Simulation summary

In3AsS2Se4 (Cm), keeping the Sb3AsS2Se4 lattice
functional: rVV10
remark: without LO-TO splitting
top optical phonon: 228 cm-1

zinc-blende GaSb (F-43m)
functional: GGA-PBEsol
volume: 28.5 Å³/atom

Sc2TiN3 (I4/mmm)
functional: HSE06 hybrid DFT
bulk modulus: 240 GPa

CaMgO2 (calcium magnesium oxide) (P3121)
functional: r2SCAN meta-GGA
energy of formation: -2.89 eV/atom

Zr3N (P6322)
functional: PET-OMat-S (machine-learned potential)
volume: 18.2 Å³/atom

ordered Na0.5Li1.5BF5 (C2/m)
functional: r2SCAN meta-GGA
computed band gap: 8.30 eV

purple plague (AuAl2), (111) in-plane biaxial strain of -1.5%, no out-of-plane cell relaxation
functional: HSE06 hybrid DFT
remark: without LO-TO splitting
top optical phonon: 277 cm-1

WNb5 (C2/m)
functional: r2SCAN meta-GGA
volume: 17.6 Å³/atom